r2SCAN with spin-orbit coupling, self-consistent run on MnNi2 in Cmmm finished: MCA constant K from self-consistent r2SCAN calculations = 0.233 MJ/m³, magnetocrystalline anisotropy energy per magnetic site in r2SCAN with self-consistent spin-orbit coupling = 0.017 meV
r2SCAN with spin-orbit coupling, self-consistent run on Co2GaAl in P4/mmm finished: MCA constant K from self-consistent r2SCAN calculations = -0.15 MJ/m³, magnetocrystalline anisotropy energy per magnetic site in r2SCAN with self-consistent spin-orbit coupling = -0.022 meV